Simulation summary

* sapphire (Al2O3), interstitial hydrogen atom paired with a hafnium-on-aluminum substitution, net spin 0 μB at charge +2 and 1 μB at charge +1, in a metastable form at charge +1: HSE06 (remark: one charge is never the lowest (negative U); the pair isn't bound at some charges) ΔQ (+2/+1) 1.22 amu^½ Å, max. atomic displacement, +2/+1 0.10 Å
* A-type La2O3, chromium-on-lanthanum substitution, net spin 4 μB at charge -1 and 5 μB at charge -2, in a metastable form at charge -1: HISS (remark: one charge is never the lowest (negative U); the spin is unsure) ΔQ (-1/-2) 4.18 amu^½ Å, max. atomic displacement, -1/-2 0.41 Å
* Si, substitutional tellurium paired with substitutional sulfur, net spin 1 μB at charge +1 and 0 μB at charge 0: DD-r2SCAN (remark: depends on the cell's size) ΔQ (+1/0) 0.50 amu^½ Å, max. atomic displacement, +1/0 0.03 Å
* arsenic vacancy (V_As) in the vicinity of the HfO2/GaAs(110) interface, 0.9 Å into the GaAs from interface 1, the upper (110) face of GaAs against HfO2, at a site bonded to 3 Ga + 1 Hf: HSE06 (remark: one site in one model; includes a wider rearrangement of the stack; not converged with the cell's size; this method missed its lab check; includes rebonding) ΔQ (+1/-1) 20.3 amu^½ Å
* β-Ga2O3, vacancy on the gallium sublattice paired with a calcium-on-gallium substitution, on the Ga site with 4 O neighbours at a mean 1.84 Å and the Ga site with 6 O neighbours at a mean 2.00 Å, net spin 2 μB at charge 0 and 1 μB at charge -1: r2SCAN (remark: the same atoms are lower as another defect; the spin is unsure) ΔQ (0/-1) 2.50 amu^½ Å, max. atomic displacement, 0/-1 0.23 Å
* wurtzite AlN (space group P63mc), interstitial N, net spin 1 μB at charge +2 and 2 μB at charge +1: HISS ΔQ (+2/+1) 2.68 amu^½ Å, max. atomic displacement, +2/+1 0.36 Å
* baddeleyite-type HfO2, interstitial tungsten atom, net spin 1 μB at charge +1 and 0 μB at charge 0: HSE06 (remark: the spin is unsure) ΔQ (+1/0) 2.78 amu^½ Å, max. atomic displacement, +1/0 0.16 Å
* β-Si3N4 (space group P63/m), B on Si's site next to Si on N's site, on the N site with 3 Si neighbours at a mean 1.73 Å, net spin 1 μB at charge +1 and 0 μB at charge 0: DD-r2SCAN (remark: the same atoms are lower as another defect) ΔQ (+1/0) 1.11 amu^½ Å, max. atomic displacement, +1/0 0.19 Å
* interstitial-type O defect near the interface of an orthorhombic Hf0.5Zr0.5O2(100) layer on non-crystalline SiO2, 1.0 Å into the amorphous SiO2 from interface 2, bonded to 1 O at charge +2, bonded to 1 Hf + 1 Si at charge -2: HSE06 (remark: one site in one model; a metastable level; includes a wider rearrangement of the stack; the defect moves or rebonds away from this site; its depth differs with its charge; this method missed its lab check; includes rebonding) ΔQ (0/-1) 18.4 amu^½ Å
* HfZrO4 (space group Pc, No. 7), sulfur-on-oxygen substitution, on the O site with 2 Hf + 1 Zr neighbours at a mean 2.11 Å, net spin 1 μB at charge +3 and 0 μB at charge +2, in a metastable form at charge +2: HISS (remark: one charge is never the lowest (negative U)) ΔQ (+3/+2) 3.26 amu^½ Å, max. atomic displacement, +3/+2 0.29 Å
* cubic BAs, titanium-on-boron substitution, net spin 0 μB at charge +1 and 1 μB at charge 0, in a metastable form at charge 0: r2SCAN (remark: it has rearranged away from the named sites) ΔQ (+1/0) 2.55 amu^½ Å, max. atomic displacement, +1/0 0.33 Å
* H_i point defect near the interface of a-La2O3 on a-HfO2, 0.1 Å into the amorphous La2O3 from interface 1, bonded to 1 O at charge +1, bonded to 1 Hf + 2 La at charge -1: HSE06 (remark: one site in one model; this method missed its lab check; includes rebonding) ΔQ (+1/-1) 9.7 amu^½ Å